Computed values

Within r2SCAN+U, GdFeTeO₆ (space group #163) is found to have a hole mass (in the ab plane) of 7.3 m_e and a hole mass (along c) of 15 m_e.

Y₆WO₁₂ (space group #148) was studied in DFT (r2SCAN), where its hole mass (in the ab plane) equals 2.9 m_e and its hole mass (along c) equals 9.1 m_e.

K₃AgZr₂Se₆ (space group #12) was studied in r2SCAN+rVV10, where its hole mass (along b) equals 0.57 m_e, its hole mass (at 7° from a) equals 0.75 m_e and its hole mass (at 7° from the normal to the ab plane) equals 8.8 m_e.

C₁₂H₄₄Cl₆N₆O₄ (space group #2) was studied in r2SCAN+rVV10, where its hole mass (at 16° from b) equals 4.6 m_e, its hole mass (at 19° from a) equals 7.9 m_e and its hole mass (at 6° from the normal to the ab plane) equals 19 m_e.